DFT results

| crystal | space group | theory | remark | ΔEf [eV atom⁻¹] |
|---|---|---|---|---|
| Ta4CP | C2/m | DFT (PBEsol) | - | -0.4 |
| Au₂ZrP₂ | P-3m1, #164 | DFT (PBEsol) | - | -0.4 |
| Fr4AuBr3 | Cmmm | PET-MAD-S 1.6 (machine-learned potential) | - | -1.5 |
| CdHg₂Te₃ | P3m1, #156 | DFT (r2SCAN) | - | -0.3 |
| GaAl2Sb3 | Imm2 | DFT (PBEsol) | - | -0.1 |
| MgZr₂Pd₃ | P4/mmm, #123 | PET-OMat-S (machine-learned potential) | - | -0.7 |
| Zr₆CdAg | Pm-3, #200 | MACE-MPA-0 (machine-learned potential) | - | 0.0 |
| Sr₂OBrI | C2/m, #12 | DFT (PBEsol) | - | -2.4 |
| ordered In₀.₆Al₀.₄P | R3m, #160 | PET-OMat-S (machine-learned potential) | - | -0.4 |
| Zr2Ta2SiGe | Imma | DFT (r2SCAN) | - | -0.7 |
| ZnGaNO | Pca21 | r2SCAN+rVV10 | - | -1.2 |
| ordered Li₀.₂K₀.₄Rb₀.₄F | C2/m, #12 | DFT (r2SCAN) | - | -2.8 |
| BaPt3Si2 | P6/mmm | hybrid DFT (HSE06) | doubtful: it includes the strain energy of another functional's geometry | -0.9 |
| CaLa₃ | P-6m2, #187 | hybrid DFT (HSE06) | doubtful: it includes the strain energy of another functional's geometry | 0.0 |
| PtZn₃ | Pmm2, #25 | hybrid DFT (HSE06) | - | -0.4 |
| K₂CdSiSe₄ | I-4, #82 | r2SCAN+D3(BJ) | - | -1.0 |